Formula & Symmetry & System & Method & Density of states N(E) averaged over approximately E_F ± 0.2 eV [states/eV per atom] & Spin polarization near the Fermi level [%] & Largest local spin magnetic moment μ_spin [μB] \\
\hline
YMnFeSi2 (100) & I-4m2 & t_film = 7.7 Å & DFT-HSE06 & 0.387 & 19.19 & 3.689 \\